DFT results

formula; symmetry; system; functional; remark; result
ZnMgSSe; Pmm2; -; DFT-PBEsol; -; calculated band gap 1.96 eV
Ti4CN3; P-3m1; -; DFT (LDA); doubtful: it includes the strain energy of another functional's geometry; formation enthalpy -1.68 eV/atom
Co-Ir-Ni compound CoIr5Ni3; P31m; -; PET-OMat-S (machine-learned potential); -; "arithmetic mean of the Voigt and Reuss shear moduli 140.0 GPa; Young's modulus E in the Hill approximation 354.5 GPa; maximum phonon frequency at Γ (simulation cell) 250.5 cm-1; mixing energy relative to Ir2Ni and Co2Ni in the P-3m1 structure 13.19 meV atom⁻¹; Hill-averaged Poisson ratio 0.266; longitudinal sound speed in the polycrystalline material 5.100 km/s"
Al-Ru compound Al3Ru2; P-3m1; at the lattice parameters of Al3Ni2; DFT-r2SCAN; -; lowest ω_opt(Γ) (< 0 if imaginary) 178.7 cm-1